DFT results

Calculations on MoAsF6 (R-3) with r²SCAN yield a volumetric mass density of 4.233 g/cc, a mean nearest-neighbour distance of 2.051 Å, a unit-cell parameter a of 5.166 Å, a lattice parameter c of 14.51 Å and a mean bond length between the As site and its 6 nearest neighbours of 2.050 Å. With r²SCAN, we obtain for Sn2AlCo2 (P-3m1) a volumetric mass density of 8.026 g/cc, a mean nearest-neighbour distance of 2.535 Å, a unit-cell parameter a of 4.182 Å, a lattice parameter c of 5.221 Å and a mean bond length between the Sn site and its 11 nearest neighbours of 2.806 Å.